[r2SCAN+rVV10//rev-vdW-DF2] the reaction HI* + O* → OH* + I* on Ru(0001) (remark: not checked against measurements): energy change of the surface reaction, each species adsorbed on its own = -1.84 eV
[RPBE//rev-vdW-DF2] decomposition of adsorbed CHC(O)CHC to adsorbed CCHCO and adsorbed CH on the Mo(110) surface (remark: not checked against measurements): energy change of the surface reaction, each species adsorbed on its own = -0.67 eV